CaNiSi (space group Pnma, #62), spin polarisation off / r2SCAN+rVV10 / density: 3.70 g/cm³ / cohesive energy: 4.54 eV/atom / states at Fermi level: 0.457 per eV per atom
La3TlN (space group Pm-3m, #221) / r2SCAN+rVV10 / density: 7.91 g/cm³ / energy above competing phases: -112 meV/atom / cohesive energy: 4.99 eV/atom / states at Fermi level: 0.44 per eV per atom
ScAlSe2Br2 (space group P-3m1, #164) / r2SCAN+D4 / density: 3.94 g/cm³ / energy above competing phases: 40 meV/atom
CaThCoH5 (space group I4mm, #107) / r²SCAN / density: 6.43 g/cm³ / cohesive energy: 3.49 eV/atom
CaSb2Te4 (space group R-3m) / rev-vdW-DF2 / density: 5.70 g/cm³ / energy above competing phases: 36 meV/atom
TlScTe2 (space group R-3m) / r2SCAN+rVV10 / density: 6.73 g/cm³ / energy above competing phases: -57 meV/atom / cohesive energy: 3.97 eV/atom
CoOsP6 (space group C2/m, #12) / GGA-PBE / density: 5.82 g/cm³ / energy above competing phases: 86 meV/atom / cohesive energy: 4.71 eV/atom / states at Fermi level: 0.36 per eV per atom
CaAu (space group Pm-3m, #221) / GGA-PBEsol / density: 8.66 g/cm³ / states at Fermi level: 0.66 per eV per atom
W2O5Cl2 (space group C2/m) / optB86b-vdW / density: 5.35 g/cm³
Al(SCN)Cl2 (space group Pm) / r2SCAN+rVV10 / density: 2.14 g/cm³ / energy above competing phases: 190 meV/atom / cohesive energy: 4.48 eV/atom
SrAl2As2 (space group R-3m, #166) / r2SCAN+rVV10 / density: 3.94 g/cm³ / energy above competing phases: 47 meV/atom / cohesive energy: 3.93 eV/atom
SnWO4 (space group I41/a) / r²SCAN / density: 7.05 g/cm³ / energy above competing phases: 79 meV/atom / cohesive energy: 5.71 eV/atom
NaCa2Cu3Sb3 (space group P-6m2) / r²SCAN / density: 5.05 g/cm³ / energy above competing phases: 24 meV/atom / cohesive energy: 3.33 eV/atom / states at Fermi level: 0.22 per eV per atom
LiAs3O4Cl2 (space group Pc, #7) / r2SCAN+rVV10 / density: 3.76 g/cm³ / cohesive energy: 3.87 eV/atom
Hf2N2Te (space group P-3m1, #164) / r²SCAN / density: 10.41 g/cm³ / cohesive energy: 6.54 eV/atom / states at Fermi level: 0.10 per eV per atom
K2Na7Ca3O4 (space group R-3m, #166) / r²SCAN / density: 1.70 g/cm³ / cohesive energy: 3.03 eV/atom / states at Fermi level: 0.403 per eV per atom
Zr4P3Te (space group P-6m2, #187) / GGA-PBEsol / density: 6.26 g/cm³ / states at Fermi level: 0.35 per eV per atom
Gd2NiCoO6 (space group R-3, #148) / r2SCAN+U / density: 8.12 g/cm³ / energy above competing phases: 28 meV/atom
NaPtH2 (space group P4/mmm, #123) / r²SCAN / density: 8.21 g/cm³ / cohesive energy: 3.19 eV/atom / states at Fermi level: 0.112 per eV per atom
ordered NaBeAs0.5P0.5 (space group Pmmn, #59) / r²SCAN / density: 2.63 g/cm³ / energy above competing phases: 3 meV/atom / cohesive energy: 3.23 eV/atom
LiGeAsTe3 (space group P3m1, #156) / r2SCAN+rVV10 / density: 5.78 g/cm³ / energy above competing phases: 51 meV/atom / cohesive energy: 2.98 eV/atom
CsTh2S6 (space group Imm2, #44) / r2SCAN+rVV10 / density: 5.38 g/cm³ / cohesive energy: 5.37 eV/atom / states at Fermi level: 0.094 per eV per atom
LiTl4GaO4 (space group I-4, #82) / r²SCAN / density: 8.39 g/cm³ / energy above competing phases: 112 meV/atom / cohesive energy: 3.58 eV/atom
TiO(OH)2 (space group Amm2, #38) / r2SCAN+rVV10 / density: 3.18 g/cm³ / cohesive energy: 5.17 eV/atom